DFT results

a single O adatom on bare GaAs(110) by r²SCAN+rVV10 (remark: the saddle lies beneath the surface) => d_TS(ad–Ga), shortest, lowest-barrier hop 1.89 angstrom, transition-state height above the clean surface's topmost atom, for the lowest-barrier hop -1.80 angstrom, q_Bader at the saddle point of the easiest hop -1.21 e, unsigned Hirshfeld spin moment of the adatom in the transition state for the easiest hop 0.08 μ_B